Simulation summary

Task: estimate the DFT (r2SCAN) result for an O atom (bonded to 1 In, 2 Ga and 1 Zn; 3.69 Å from the defect) at an O vacancy holding two H (charge +2; as one H on metal and a hydroxyl; the missing O was bonded to 2 In and 1 Ga; nearest metals Ga at 1.8 Å, In at 2.1 Å, In at 2.5 Å, Ga at 2.9 Å and Zn at 3.1 Å) in amorphous oxide with a metal composition of In:Ga:Zn = 2:3:1 (remark: such values missed their lab check; a learned potential made the glass).
Answer: quadrupole coupling C_Q of ¹⁷O -1.38 MHz and field-gradient asymmetry η 0.49

Q: What does r²SCAN ΔSCF on r²SCAN+rVV10 geometries give for a Cl atom (bonded to Al of the surface) of the adsorbed product of the step SiCl3* → SiCl2* + Cl* (earlier: Si2Cl6 dissociates at its bond to SiCl3; SiCl3 = trichlorosilyl) on bare α-Al2O3(0001) (coverage 0.73 per nm²) (remark: not checked against measurements; the product may have lower forms)?
A: The core-level Cl 2p3/2 binding-energy shift (relative to Cl bonded to Si in gaseous Si2Cl6) is -2.80 eV, the initial-state part of the Cl 2p3/2 shift (relative to Cl bonded to Si in gaseous Si2Cl6) is -2.15 eV and the final-state (screening) part of the Cl 2p3/2 shift (relative to Cl bonded to Si in gaseous Si2Cl6) is -0.65 eV.

Q: What does HSE06 ΔSCF on r²SCAN geometries give for the Nb(Zr)-Mg(Zr) complex in monoclinic ZrO2 (P21/c) (charge -1, atom: Nb with 7 O at 1.85 to 2.34 Å, part of the defect) (remark: such values missed their lab check, which had only other elements)?
A: The core-level Nb 3d binding-energy shift (relative to Nb on Zr's site at charge +1) is -0.50 eV.

Q: What does r²SCAN+rVV10 give for the reaction Ti(NMe2)4 → Ti(NMe2)3* + NMe2* (dissociative adsorption) on clean (111) surface of Ag (1.15 nm² simulation cell)?
A: The Bader charge of the reacting Ag atom at the transition state is -0.06 e, the Bader charge of the reacting Ti atom at the transition state is 1.93 e and the Bader charge of the reacting N atom at the transition state is -1.08 e.

Q: What does HISS give for the point defect Ni(Al) in rhombohedral LaAlO3 (net spin moment: 0 μB for charge +1, 1 μB for charge 0) (remark: such barriers missed their lab check, and real ones can be far lower)?
A: The Marcus capture barrier (electron capture at charge +1) is 2.32 eV, the classical capture barrier from the configuration-coordinate curves (hole capture at charge 0) is 0.01 eV and the Marcus capture barrier (hole capture at charge 0) is 0.01 eV.

Q: What does r²SCAN molecular dynamics give for the recoil ejection of HfF from the surface of a-HfO2, initially bare, with O swapped for 2 F at 10.0 nm⁻² (single trajectory, E_recoil = 21.07 eV, HfF with its bridging ligands kicked collectively along the outward normal, 5 Hf–O + 2 Hf–F + 1 F–Hf bonds to the surface, Hf depth 3.97 Å below the top atom, cell area 1.19 nm², 0 K, leaving fragment = kicked atoms + ligands still attached − any lost) (remark: may be off, as the trajectory didn't conserve energy well; a learned potential made the glass)?
A: The force pulling the departing fragment back (at 109.79 fs) is 0.76 eV/Å, the force pulling the departing fragment back (at 130.51 fs) is 4.24 eV/Å, the force pulling the departing fragment back (at 154.87 fs) is 4.31 eV/Å, the force pulling the departing fragment back (at 191.81 fs) is 0.24 eV/Å, the force pulling the departing fragment back (at 239.66 fs) is 1.86 eV/Å and the force pulling the departing fragment back (at 298.92 fs) is -0.38 eV/Å.

Task: estimate the HSE06 (partly with r²SCAN force constants) + T-matrix result for W on C's site in 4H-SiC (P63mc) (4H polytype, hexagonal (h) C site, charge +3, 1 unpaired electron, W relaxed off the site, like an interstitial beside a vacancy) (remark: not checked against measurements; the defect's scattering is probably a little low; a charged defect's resonance can depend on the cell's size; leaves out scattering by the defect's spin or reorientation; from a small supercell, whose images affect the defect strongly).
Answer: lowest resonant phonon-scattering frequency (sharp or broad, from the scattering phase shifts) 2.6 THz

Task: estimate the hybrid DFT (HSE06) result for Sr+Ta co-substituted Hf0.5Zr0.5O2 with the tetragonal P42/nmc structure (cation-site fractions: 6.25% Sr, 12.5% Ta) (σ = 0, single SQS configuration, Hf13Zr13Ta4Sr2O64) (remark: the same calculation in r2SCAN+rVV10 missed its lab check; the tetragonal cell is distorted, and is tetragonal only on average).
Answer: mean static permittivity (at fixed strain) 31.1, lowest principal static permittivity (at fixed strain) 25.9, middle principal static permittivity (at fixed strain) 30.9 and highest principal static permittivity (at fixed strain) 36.6

Q: What does r²SCAN molecular dynamics give for the recoil ejection of Si(OH) from the surface of α-quartz SiO2(10-10) with 7.6 vicinal silanols per nm² (kick along the outward normal to the group Si(OH) as a whole, which has 3 Si-O bonds to the surface and whose Si lies 1.35 Å below the highest atom, 1.31 nm² cell at 0 K, one trajectory after a recoil of 26.13 eV, the departing fragment being the kicked atoms with any ligands that hung on them, less any that have broken away)?
A: The rise of the departing fragment (at 5.13 fs) is 0.53 Å, the rise of the departing fragment (at 10.42 fs) is 1.03 Å, the rise of the departing fragment (at 17.06 fs) is 1.57 Å, the rise of the departing fragment (at 23.34 fs) is 2.01 Å, the rise of the departing fragment (at 32.02 fs) is 2.52 Å and the rise of the departing fragment (at 42.38 fs) is 3.01 Å.

Q: What does RPBE//rev-vdW-DF2 give for the reaction Mo(N(CH3)2)4* → Mo(CH3NCH2)(N(CH3)2)3* + H* on Mo(321) precovered with 3.0 N(CH3)2 per nm² (1.67 nm² cell)?
A: The energy of the transition state relative to the gas-phase reactant is 3.47 eV and the energy of the transition state less that on the clean surface, both relative to the gas is 3.85 eV.

Q: What does DFT (r2SCAN) give for an O atom (bonded to 3 Ga; 3.26 Å from the defect) at an O vacancy holding one H (charge +1; as H on metal; the missing O was bonded to 1 In and 2 Ga; nearest metals Ga at 1.7 Å, In at 2.2 Å, Ga at 2.4 Å, In at 3.2 Å and Ga at 3.6 Å) in amorphous indium gallium oxide with an atomic In:Ga ratio of 1:2 (remark: not checked against measurements; a learned potential made the glass; without the cell's charged background, about 0.2 eV higher per unit of positive charge; with the core hole its sign may differ)?
A: The initial-state O 1s binding-energy shift (relative to its element's mean in the defect-free film) is 0.78 eV and the initial-state O 1s binding-energy shift (relative to the same atom without the defect) is 0.23 eV.

Task: estimate the PBEsol ΔSCF on r²SCAN+rVV10 geometries result for a Zr atom (in C6H17N2OZr; bonded to 2 N and O, and to 2 O of the surface) of the adsorbed product of the step O-Zr(NEtMe)3* + H2O → O-Zr(NEtMe)2(OH)* + HNEtMe (earlier: Zr(NEtMe)4 binds at O-H and loses NEtMe as HNEtMe) on hydroxylated h-La2O3(0001) with 10.0 OH nm⁻² (coverage 0.83 × 10¹⁴ cm⁻²) (remark: its lab check passed, but had no case like this; one of several forms of this termination; the surface is metastable, as it has a lower form; its calibration, in a metal, may not carry over; the product may have lower forms; a little less sure, as it converged slowly; less sure for a transition metal in a compound).
Answer: core-level Zr 3d5/2 binding energy (from the vacuum level of the adsorbate-free surface, calibrated to one measured line) 184.08 eV

Q: What does r²SCAN+rVV10 give for the reaction P-O + HCl → P-Cl + H-O of one molecule with one P-O bond in borophosphosilicate glass (BPSG) with 3 B and 2 P atoms per 14 Si atoms (Si28B6P4O75 cell) (mean from a sample of 3 typical bonds) (remark: this method missed its lab check on reaction energies; the glass is a bond-switching model)?
A: The reaction energy (from the free gas and the empty glass, negative if favourable) is 0.54 eV.

Task: estimate the ωB97X-D3(BJ) result for the gas-phase ligand exchange Ni(Me-amd)2 + AlH3 → NiH(Me-amd) + AlH2(Me-amd) (Me-amd: N,N'-dimethylacetamidinate).
Answer: Ni-H distance (new bond in the first product) 1.54 Å, Ni-H Mayer bond order (new bond in the first product) 0.98, Hirshfeld charge on the Ni in the first product 0.29 e, Al-N distance (new bond in the second product) 1.93 Å, Al-N Mayer bond order (new bond in the second product) 1.31 and Hirshfeld charge on the Al in the second product 0.39 e

Q: What does RPBE//r²SCAN+rVV10 give for the removal of one surface atom as Zr(g) on initially bare ZrN(100) with 9.5 × 10¹⁴ N cm⁻² replaced by O (in-plane supercell area: 0.84 nm2) (remark: not checked against measurements; an upper bound)?
A: The removal energy (at the easiest site found, with any ligands taken from the surface) is 6.20 eV.

Q: What does r²SCAN + a Boltzmann size-effect model give for monoclinic Ni3Sn4 (C2/m) ((110) single crystal, transport along [001], fully diffuse surface scattering (p = 0)) (remark: not checked against measurements; its bulk resistivity comes from a calculation that missed its lab check)?
A: The square-wire resistivity at 295 K (5 nm wide) is 33.8 μΩ cm, the square-wire resistivity at 295 K (10 nm wide) is 24.4 μΩ cm and the square-wire resistivity at 295 K (20 nm wide) is 19.4 μΩ cm.